Compound & Space group & Theory & NbIr3–NbCo3 mixing energy (Pm-3m endmembers as reference) [meV/atom] \\
\hline
Nb2Co5Ir & I4/mmm & RPA@r2SCAN & 3.172 \\